LaFe<sub>2</sub>CoC in P4/mmm, no. 123 by PBEsol => elastic modulus C<sub>13</sub> 121.0 GPa, elastic modulus C<sub>33</sub> 292.6 GPa, elastic modulus C<sub>44</sub> 59.47 GPa, highest spin magnetic moment among all atomic sites 0.775 μB, polycrystalline Poisson's ratio ν (Hill average) 0.328
WRhNi<sub>2</sub> in P4/mmm, no. 123 by r²SCAN => elastic modulus C<sub>13</sub> 232.3 GPa, elastic modulus C<sub>33</sub> 332.1 GPa, elastic modulus C<sub>44</sub> 141.0 GPa, polycrystalline Poisson's ratio ν (Hill average) 0.352, polycrystalline P-wave velocity 5.459 km s⁻¹, transverse elastic wave velocity in the polycrystal 2.606 km s⁻¹
YPtP in P-6m2, no. 187 by vdW-DF2 => elastic modulus C<sub>13</sub> 60.05 GPa, elastic modulus C<sub>33</sub> 131.8 GPa, elastic modulus C<sub>44</sub> 35.23 GPa, polycrystalline Poisson's ratio ν (Hill average) 0.360, polycrystalline P-wave velocity 4.213 km s⁻¹, transverse elastic wave velocity in the polycrystal 1.970 km s⁻¹
LiHg<sub>2</sub>TlTe<sub>4</sub> in I-42m, no. 121 by r²SCAN => elastic modulus C<sub>13</sub> 26.03 GPa, elastic modulus C<sub>33</sub> 41.42 GPa, elastic modulus C<sub>44</sub> 16.80 GPa, polycrystalline Poisson's ratio ν (Hill average) 0.329, polycrystalline P-wave velocity 2.632 km s⁻¹, transverse elastic wave velocity in the polycrystal 1.329 km s⁻¹
Rb<sub>2</sub>GeSe<sub>2</sub>O<sub>8</sub> in R-3m, no. 166 by r²SCAN => elastic modulus C<sub>13</sub> 27.67 GPa, elastic modulus C<sub>33</sub> 89.04 GPa, elastic modulus C<sub>44</sub> 20.66 GPa, polycrystalline Poisson's ratio ν (Hill average) 0.283, polycrystalline P-wave velocity 4.265 km s⁻¹, transverse elastic wave velocity in the polycrystal 2.345 km s⁻¹
Fe<sub>6</sub>C<sub>3</sub>N<sub>2</sub> in R-3m, no. 166, constrained to the Al<sub>6</sub>C<sub>3</sub>N<sub>2</sub> lattice by PBEsol (remark: doubtful) => elastic modulus C<sub>13</sub> 46.57 GPa, elastic modulus C<sub>33</sub> 139.6 GPa, elastic modulus C<sub>44</sub> 50.33 GPa, highest spin magnetic moment among all atomic sites 1.832 μB, polycrystalline Poisson's ratio ν (Hill average) 0.226, polycrystalline P-wave velocity 4.633 km s⁻¹
scandium monosulfide in P6<sub>3</sub>/mmc, no. 194 by r²SCAN+rVV10 => elastic modulus C<sub>13</sub> 77.66 GPa, elastic modulus C<sub>33</sub> 212.4 GPa, elastic modulus C<sub>44</sub> 90.33 GPa, polycrystalline Poisson's ratio ν (Hill average) 0.231, polycrystalline P-wave velocity 7.523 km s⁻¹, transverse elastic wave velocity in the polycrystal 4.450 km s⁻¹
Mo<sub>8</sub>Co in I4/mmm, no. 139 by PBEsol => elastic modulus C<sub>13</sub> 186.7 GPa, elastic modulus C<sub>33</sub> 446.0 GPa, elastic modulus C<sub>44</sub> 108.0 GPa, highest spin magnetic moment among all atomic sites 1.579 μB, polycrystalline Poisson's ratio ν (Hill average) 0.321, polycrystalline P-wave velocity 6.346 km s⁻¹
CaCu<sub>2</sub>Zn<sub>3</sub>O<sub>6</sub> in P31m, no. 157 by PBEsol => elastic modulus C<sub>13</sub> 108.0 GPa, elastic modulus C<sub>33</sub> 193.4 GPa, elastic modulus C<sub>44</sub> 14.14 GPa, highest spin magnetic moment among all atomic sites 0.578 μB, polycrystalline Poisson's ratio ν (Hill average) 0.424, polycrystalline P-wave velocity 5.532 km s⁻¹
Sn<sub>4</sub>TeS<sub>7</sub> in P3m1, no. 156 by LDA => elastic modulus C<sub>13</sub> 19.05 GPa, elastic modulus C<sub>33</sub> 29.05 GPa, elastic modulus C<sub>44</sub> 12.23 GPa, polycrystalline Poisson's ratio ν (Hill average) 0.246
NbAg2 in P6/mmm, on the lattice of NbCu2 by r²SCAN => elastic modulus C<sub>13</sub> 240.3 GPa, elastic modulus C<sub>33</sub> 724.4 GPa, elastic modulus C<sub>44</sub> 97.51 GPa, polycrystalline Poisson's ratio ν (Hill average) 0.341, polycrystalline P-wave velocity 7.040 km s⁻¹, transverse elastic wave velocity in the polycrystal 3.460 km s⁻¹
HgGeTe in P3m1, no. 156 by r²SCAN+rVV10 => elastic modulus C<sub>13</sub> 17.61 GPa, elastic modulus C<sub>33</sub> 30.46 GPa, elastic modulus C<sub>44</sub> 15.94 GPa, polycrystalline Poisson's ratio ν (Hill average) 0.247, polycrystalline P-wave velocity 2.234 km s⁻¹, transverse elastic wave velocity in the polycrystal 1.294 km s⁻¹